Simulation summary

Calculations on rhombohedral Ca3Ag2Cl8 (R-3m) with r2SCAN meta-GGA yield a formation energy per atom of -2.05 eV/atom.
Calculations on rhombohedral Ca2Al7(0001) surface (R-3m) with DFT-LDA yield an E_surf of 0.91 J/m².
Calculations on CsCl-type LuRh(111) surface with r2SCAN meta-GGA yield a work function Φ of 3.50 eV.
Calculations on rhombohedral Sc2CS (R-3m) with r2SCAN meta-GGA yield a magnetic moment of 0.00 μB/atom.
Calculations on monoclinic Hg2BeTe3 (Cc) with HSE06 hybrid DFT yield a calculated direct gap E_g^dir of 1.10 eV and a calculated fundamental gap including spin–orbit effects of 0.82 eV.
Calculations on orthorhombic PrCuGe2(131) surface (Cmcm) with r2SCAN meta-GGA (remark: on (131), N next to Pr, H to Ge and Pr) yield a kinetic barrier to dissociation of surface-bound NH3 with the r2SCAN meta-GGA of 1.42 eV, a kinetic barrier to dissociative adsorption of NH3 gas with the r2SCAN meta-GGA of 0.52 eV and a NH3 dissociation TS energy (r2SCAN) of 0.516 eV.
Calculations on monoclinic Y4C7 (P21/c) with r2SCAN meta-GGA yield a surface energy γ of the lowest-energy face in its most stable termination of 0.92 J/m².
With RPBE, we obtain for cubic Ni3Ga(111) surface (Pm-3m) (slab: large) an energy of hydrogen adsorption with the revised Perdew–Burke–Ernzerhof (RPBE) functional of -0.65 eV.
With r2SCAN+rVV10, we obtain for NaPH2 (C2/c) a calculated electronic band gap of 2.62 eV.
With r2SCAN meta-GGA, we obtain for hexagonal Nb2Mn3Co(21-30) surface (P63/mmc) a work function Φ of 3.90 eV.
With DFT (PBEsol), we obtain for tetragonal SrRu2Sb2(001) surface (I4/mmm) an E_surf of 0.69 J/m².
With r2SCAN+rVV10, we obtain for a neutral Ag vacancy in AgHg2InS4 (I-42m) (Ag-rich) a formation energy E_f of 0.98 eV.
Calculations on monoclinic PbTeSe3 (P21/c) with r2SCANh yield a calculated electronic band gap of 1.81 eV.
With DFT (PBEsol), we obtain for NiAs-type VP (P63/mmc) a formation energy per atom of -0.92 eV/atom. Experiment gives VP (P63/mmc) a formation enthalpy of -255.2 kJ/mol (298 K).
Calculations on cubic ZnBe3Te4 (P-43m) with r2SCAN+rVV10 yield a calculated density of 5.24 g/cm^3, an energy relative to the most stable decomposition products of 16 meV per atom and a cohesive energy (E_coh) of 3.37 eV/atom.
With r2SCAN+rVV10, we obtain for Ag2CuGeSe4 (I-42m) a calculated electronic band gap of 0.00 eV.
Calculations on matlockite (lead chlorofluoride) (P4/nmm) with r2SCAN meta-GGA yield an electronic contribution to the dielectric constant from r2SCAN of 4.34.
With r2SCAN+D4, we obtain for monoclinic TiTaSe4 (P2/m) an energy cost of exfoliation per unit area (ΔE_exf) of 18.0 meV/Å² and an exfoliation energy per unit area without the van der Waals term of 5.76 meV/Å².
Calculations on orthorhombic YGaN2 (Pmc21) with HSE06 hybrid DFT yield a calculated electronic band gap of 2.35 eV.
With r2SCAN, against HSE06's band edges, we obtain for B on P's site in Be2Sn2AsP3 (C2) an acceptor transition level relative to the valence band maximum of 0.36 eV and a depth ΔE of the deepest defect level from the closer of E_c and E_v of 0.61 eV.
Calculations on tetragonal CeScSi (I4/mmm) with r2SCAN+rVV10 yield a formation energy per atom of -0.64 eV/atom.
With r2SCAN meta-GGA, we obtain for the (0001) surface of Ti4VGe3 (P-31m) a work function Φ of 3.44 eV.
Calculations on rhombohedral YBiTe3 (R3m) with HSE06 hybrid DFT yield a calculated direct gap E_g^dir of 1.30 eV.
Calculations on Ga8SbAs7 (F-43m) with r2SCAN+rVV10 yield a K_0 of 72 GPa.